First-principles data

amorphous InGaZnO4 of low density (5.53 g/cm³), Ga atom (bonded to 5 O; 3.87 Å from the defect) at an O vacancy holding one H (charge +1; as H on metal; the missing O was bonded to 2 In and 1 Ga; nearest metals In at 2.0 Å, In at 2.2 Å, Ga at 2.9 Å, Ga at 3.1 Å and Zn at 3.2 Å) by r2SCAN (remark: such values missed their lab check; a learned potential made the glass) -> ⁷¹Ga NMR quadrupolar coupling parameter C_Q 23.0 MHz, EFG asymmetry parameter η 0.72